Computed values

| crystal | system | functional | d(Sn-C) to the leaving ligand in the reactant [Å] | total bond order to the leaving ligand (Wiberg-Mayer analysis) | relaxed force constant of the cleaved bond, before cleavage [N/m] | total Bader charge of the departing ligand in the reactant complex [e] | bond snapping energy (electronic, unrelaxed fragments) [kJ mol⁻¹] |
|---|---|---|---|---|---|---|---|
| gas-phase reaction SnMe3(Me-amd) → SnMe2(Me-amd) + Me | Me-amd: N,N'-dimethylacetamidinato | PBE0-D3(BJ) | 2.166 | 0.81 | 194 | -0.44 | 333 |
| the gas-phase reaction SnEt2 → SnEt + Et | - | PBE0-D3(BJ) | 2.199 | 0.92 | 173 | -0.43 | 261 |
| gas-phase reaction Sn(vinyl)4 → Sn(vinyl)3 + vinyl | - | PBE0-D3(BJ) | 2.133 | 0.85 | 222 | -0.41 | 340 |
| gas-phase reaction SnMe3(tBu) → SnMe3 + tBu | - | PBE0-D3(BJ) | 2.182 | 0.80 | 190 | -0.37 | 282 |